formula; functional; N(E) within ~0.2 eV of E_F [states/eV per atom]; mean carrier speed at the Fermi energy [10⁵ m/s]
bcc barium; rSCAN; 1.232; 3.861